Calculated properties

orthorhombic Hg$_2$SeTe in I2$_1$2$_1$2$_1$, #24 by PBEsol → mean atomic volume 31.7 Å³/atom